First-principles data

formula	case	theory	remark	result
amorphous In-Ga-Zn oxide (In:Ga:Zn = 1:1:2)	O atom (neighbours Ga at 1.82 Å (which has 3 O), Zn at 1.90 Å (4 O), Zn at 1.98 Å (5 O); 5.04 Å from the defect) at an O vacancy (charge +1; the missing O was bonded to 2 Ga and 1 Zn; nearest metals Ga at 1.9 Å, Zn at 2.3 Å, Ga at 2.4 Å, Zn at 3.1 Å and Ga at 3.5 Å)	r2SCAN meta-GGA	a learned potential made the glass; this form is never the stable one in HSE06	l = 0 component of the spin population in the atom's PAW augmentation sphere 0.005 electrons; np↑ − np↓ within the atomic PAW sphere 0.049 electrons
non-crystalline InGaZnO₄	In atom (neighbours O at 2.09, 2.09, 2.11, 2.15 and 2.29 Å; nearest metal Zn at 3.10 Å; 4.93 Å from the defect) at an O vacancy holding one H (charge 0; as H on metal; the missing O was bonded to 3 In; nearest metals In at 2.0 Å, In at 2.2 Å, In at 2.3 Å, Zn at 3.1 Å and In at 3.1 Å)	HSE06 on r2SCAN geometries	a learned potential made the glass; the structure isn't a minimum in HSE06; it may ionize in a larger cell; this form is never the stable one in HSE06	l = 0 component of the spin population in the atom's PAW augmentation sphere 0.003 electrons; np↑ − np↓ within the atomic PAW sphere 0.000 electrons; d component of the site-projected spin magnetisation (PAW sphere) 0.000 electrons